DFT results

We ran r2SCAN meta-GGA on epsilon-TaN (space group P$\bar{6}$2m, no. 189) and found that its maximum phonon energy is 88 meV.
We ran r2SCAN+U on ZnMn$_2$GeO$_6$ (space group R3, no. 146) (for T = 300 K) and found that its phonon frequency below which 50% of the heat is carried is 63 cm-1 and its phonon frequency below which 90% of the heat is carried is 182 cm-1.
We ran r2SCAN+rVV10 and r2SCAN on HgCd$_4$Se$_5$ (space group R3m, no. 160) and found that its elastic tensor component C$_{11}$ is 77.9 GPa, its elastic tensor component C$_{12}$ is 44.7 GPa, its elastic tensor component C$_{13}$ is 40.0 GPa, its elastic tensor component C$_{33}$ is 81.8 GPa, its elastic tensor component C$_{44}$ is 12.0 GPa and its elastic tensor component C$_{14}$ is -6.4 GPa.
We ran r2SCAN+rVV10 on EuAl$_2$Se$_4$ (space group Cccm, no. 66) (for T = 300 K) and found that its third- to second-order force ratio F$_3$/F$_2$ in percent at classical thermal displacements is 17, its four-phonon percentage of the total scattering rate of heat-carrying phonons is 7 and its percentage contribution of tunneling to thermal conductivity is 5.
We ran r2SCAN + SOC on YCu$_4$In (space group F$\bar{4}$3m, no. 216) (remark: The undoped crystal's own electrons and holes change the coefficient by 10 μV/K or more up to 10²⁰ per cm³ at 300 K, up to 10²¹ at 600 K and up to 10²¹ at 900 K, and the second set's often at heavier doping and lower temperature too. Those values hang on the overlap, and on giving electrons and holes the same relaxation time. r2SCAN can close a real gap. HSE06 gives these bands no gap) and found that its 300 K conductivity-to-relaxation-time ratio (undoped) is 17 ×10¹⁸ per Ω m s, its 600 K conductivity-to-relaxation-time ratio (undoped) is 23 ×10¹⁸ per Ω m s and its 900 K conductivity-to-relaxation-time ratio (undoped) is 32 ×10¹⁸ per Ω m s.
We ran r2SCAN meta-GGA on MnFe$_3$Te$_4$ (space group Cm, no. 8) and found that its phonon free energy at 50 K is 24 meV atom⁻¹, its phonon free energy at 100 K is 18 meV atom⁻¹, its phonon free energy at 200 K is -8 meV atom⁻¹, its phonon free energy at 298 K is -44 meV atom⁻¹, its phonon free energy at 600 K is -200 meV atom⁻¹ and its phonon free energy at 1000 K is -466 meV atom⁻¹.
We ran r2SCAN meta-GGA on Sr$_3$MoO$_6$ (space group R$\bar{3}$, no. 148) and found that its vibrational frequency with the highest IR intensity is 360 cm-1, its IR intensity of the most intense mode is 3423 km/mol, its sum of infrared (IR) band intensities is 10360 km/mol and its highest polar LO phonon frequency is 683 cm-1.
When Ca2AlRhO5 (space group Cmc21) is calculated with r2SCAN meta-GGA, the vibrational frequency with the highest IR intensity is 455 cm-1, the IR intensity of the most intense mode is 1296 km/mol, the sum of infrared (IR) band intensities is 6359 km/mol and the highest polar LO phonon frequency is 803 cm-1.
When BaSrTeSe (space group R3m, no. 160) (for T = 600 K) is calculated with r2SCAN+rVV10, the a-axis κ$_{ph}$ within one 100 nm crystallite is 1.9 W m-1 K-1, the b-axis lattice thermal conductivity of a single 100 nm grain is 1.9 W m-1 K-1 and the c-axis lattice thermal conductivity of a single 100 nm grain is 2.0 W m-1 K-1.
When holes in Rb$_6$AlSb$_3$ (space group P2$_1$/m, no. 11) is calculated with r2SCAN + SOC (remark: The undoped crystal's own electrons and holes change the coefficient by 10 μV/K or more up to 10¹⁸ per cm³ at 600 K and up to 10¹⁹ at 900 K, and the second set's often at heavier doping and lower temperature too. Those values, of which some even have their sign reversed, hang on the gap, and on giving electrons and holes the same relaxation time. r2SCAN usually makes a gap too narrow. HSE06 gives these bands a gap of 0.89 eV), the (PF/τ)_max (300 K) is 4.1 ×10¹⁰ W/(m K² s), the (PF/τ)_max (600 K) is 6.1 ×10¹⁰ W/(m K² s) and the (PF/τ)_max (900 K) is 6.3 ×10¹⁰ W/(m K² s).
We ran r2SCAN+rVV10 on TeO$_2$ (space group C2/c, no. 15) (for T = 600 K) and found that its median mean free path Λ of thermal energy carriers is 10 nm, its median group velocity of heat-carrying phonons is 2.3 km s⁻¹ and its thermal-conductivity-weighted median phonon lifetime is 4.8 ps.
When YBiOSe$_2$ (space group P4/nmm, no. 129) is calculated with HSE06 hybrid DFT, the high-frequency dielectric constant is 14.1, the optical refractive index is 3.76, the n$_{max}$ − n$_{min}$ is 1.500, the R (below E$_g$) is 0.336 and the optical polarizability is 22.7 Å³ per formula unit.